Simulation summary

crystal; symmetry; system; theory; result
MnCr5Si2; P-4m2, #115; neutral Mn vacancy defect, 32-atom cell, chemical potentials of the pure elements; PBEsol; energy of formation 2.42 eV
Cu2GeS3; Cm, #8; Pd substituting for Ge, 1-in-5 replacement; r2SCAN; DOS near EF (about ±0.4 eV) 0.286 states/eV per atom
BaRu2As2; -; (101) film, about 8 Å thick (on the ordered crystal's own axes), with Sb for the outermost As; WC; workfunction 4.41 eV
GaNiPdBa; R3m, #160; (11-20) surface, 8.6 Å thick film; vdW-DF-cx; DOS near EF (about ±0.2 eV) 0.569 states/eV per atom